TiTa6Mo5 [Cmmm, #65] by r2SCAN+rVV10 (remark: the magnetic order is undecided) -> net magnetization 0.00 μ_B/atom
Pd8In2Sb [P4/mmm] by r2SCAN meta-GGA -> net magnetization 0.00 μ_B/atom
Sc4SiTe3 [P6_3/mmc, #194] by r2SCAN+rVV10 -> net magnetization 0.00 μ_B/atom
BaBi2O6 [P-31m, #162] by r2SCAN meta-GGA -> net magnetization 0.00 μ_B/atom
CuNi3O6 [Cmmm, #65] by r2SCANh -> net magnetization 0.10 μ_B/atom
cesium pentafluorotellurate(IV) [Pnma, #62] by r2SCAN+rVV10 -> net magnetization 0.00 μ_B/atom
SbSeBr [Pnma] by rev-vdW-DF2 -> net magnetization 0.00 μ_B/atom
delta-AuSn [P6_3/mmc, #194] by r2SCAN meta-GGA -> net magnetization 0.00 μ_B/atom
Na2H4TeO6 [C2/c] by r2SCAN+rVV10 -> net magnetization 0.00 μ_B/atom
Li3FeV4O12 [C2] by r2SCAN+U -> net magnetization 0.00 μ_B/atom
HgGeTeO6 [P312, #149] by HSE06 hybrid DFT -> net magnetization 0.00 μ_B/atom
CdCo2O4 [Fd-3m] by r2SCAN+U -> net magnetization 0.00 μ_B/atom
HfTi5N5 [Cm, #8] by r2SCAN meta-GGA -> net magnetization 0.00 μ_B/atom
Sc2Au3Ga5 [Ibam, #72] by r2SCAN meta-GGA -> net magnetization 0.00 μ_B/atom
V4O9 [Pnma, #62] by r2SCAN+U (remark: the magnetic order is undecided) -> net magnetization 0.15 μ_B/atom
Zr5GaSn3 [P6_3/mcm, #193] by r2SCAN meta-GGA -> net magnetization 0.00 μ_B/atom
SrTi2Nb2O6 [P4/mmm, #123] by r2SCAN meta-GGA -> net magnetization 0.00 μ_B/atom
N2S3O [Cc, #9] by optB86b-vdW -> net magnetization 0.00 μ_B/atom
YPtSn [Pnma] by r2SCAN meta-GGA -> net magnetization 0.00 μ_B/atom
ZrCuGe [Pnma, #62] by r2SCAN meta-GGA -> net magnetization 0.00 μ_B/atom
AgZn3GaS5 [P1, #1] by r2SCAN meta-GGA -> net magnetization 0.00 μ_B/atom
Hf2ZrN4 [Cmcm, #63] by r2SCAN+rVV10 -> net magnetization 0.00 μ_B/atom
Y2AuSn [Amm2, #38] by r2SCAN meta-GGA -> net magnetization 0.00 μ_B/atom
alpha-MoSi2 [I4/mmm] by r2SCAN+rVV10 -> net magnetization 0.00 μ_B/atom
ordered InTe0.5Se0.5 [R3m, #160] by r2SCAN meta-GGA -> net magnetization 0.00 μ_B/atom
Sc3VO6 [R-3, #148] by r2SCAN meta-GGA (remark: the magnetic order is undecided) -> net magnetization 0.20 μ_B/atom
Pd5Pt2 [C2/m, #12] by DFT (PBEsol) -> net magnetization 0.00 μ_B/atom
Ga4SnO8 [C2/m] by r2SCAN+rVV10 -> net magnetization 0.00 μ_B/atom
KSn2Se3 [P-3m1] by r2SCAN+rVV10 -> net magnetization 0.00 μ_B/atom
Ba2VCl6 [P21/c] by r2SCAN meta-GGA (remark: the magnetic order is undecided) -> net magnetization 0.00 μ_B/atom
Zn2InSbN4 [Pmn2_1, #31] by HSE06 hybrid DFT -> net magnetization 0.00 μ_B/atom
strontium aluminum niobate [Fm-3m, #225] by r2SCAN meta-GGA -> net magnetization 0.00 μ_B/atom